formula & symmetry & theory & result \\
\hline
CaCu5-type LaCu5 & P6/mmm & GGA-PBEsol & density of states within about 0.2 eV of the Fermi level 0.661 states/eV per atom \\
delta1-molybdenum mononitride & - & WC & density of states within about 0.2 eV of the Fermi level 0.535 states/eV per atom; mean Fermi velocity 6.366 10⁵ m/s \\
tetragonal NbHfSr$_2$O$_6$ & P4/mmm & r²SCAN & density of states within about 0.2 eV of the Fermi level 0.250 states/eV per atom \\
rhombohedral Zr$_2$CO & R$\bar{3}$m & GGA-PBE & density of states within about 0.2 eV of the Fermi level 0.300 states/eV per atom; mean Fermi velocity 6.385 10⁵ m/s \\